First-principles data

| Compound | System | Functional | Remark | Result |
|---|---|---|---|---|
| N at the O site in amorphous HfO₂ and amorphous SiO₂ between TiN(001) electrodes with 1.7 additional O per nm² | 9.2 Å from the electrode's outer plane at interface 2 (with the amorphous SiO2) and 1.6 Å from the boundary between the oxides, in the amorphous SiO2, at a site bonded to 2 Si, 8.6×10¹³ per cm² | r2SCAN meta-GGA | one site in one model; includes a wider rearrangement of the stack; a lone defect's would differ; not checked against measurements | formation energy at the electrode's Fermi level (against N2 molecules and O2 molecules) 2.16 eV |
| Sc_Hf defect in a Mo(110)/monoclinic HfO₂(010)/Mo(110) capacitor (O excess of 5.6 nm⁻²) | 3.2 Å from the electrode's outer plane at interface 1, in the monoclinic HfO2, at a site bonded to 7 O, 9.4×10¹³ per cm² | DFT (PBEsol) | one site in one model; not checked against measurements | formation energy at the electrode's Fermi level (against hcp Sc and hcp Hf) -0.23 eV |
| La on Ti's site in a stack of amorphous HfO₂ between TiN(001) electrodes with 5.2 more O per nm² | 1.2 Å from the electrode's outer plane at interface 1, at a site bonded to 5 N + 1 O, 8.6×10¹³ per cm² | LAK | one site in one model; includes a wider rearrangement of the stack; not checked against measurements | formation energy at the electrode's Fermi level (against double hcp La and hcp Ti) -0.06 eV |
| H_i in an a-Al₂O₃ stack between TiN(001) electrodes with 5.2 O/nm² in excess | 4.4 Å from the electrode's outer plane at interface 1, in the amorphous Al2O3, 8.6×10¹³ per cm² | LAK | one site in one model; includes another atom's leaving its site; only one void was searched; not checked against measurements | formation energy at the electrode's Fermi level (against H2 molecules) -0.54 eV |